{"compound": "orthorhombic Ga2Rh3Ti", "space_group": "Cmmm", "method": "DFT-r2SCAN", "plasma energy [eV]": 4.00, "rms band velocity at the Fermi level [×10⁵ m/s]": 4.48, "ρλ [×10⁻¹⁶ Ω m²]": 14.5, "smallest principal plasma frequency [eV]": 2.43, "largest principal value of ωp [eV]": 5.85, "electrical resistivity times electron mean free path (ρ·λ) for transport along the best axis [×10⁻¹⁶ Ω m²]": 6.91}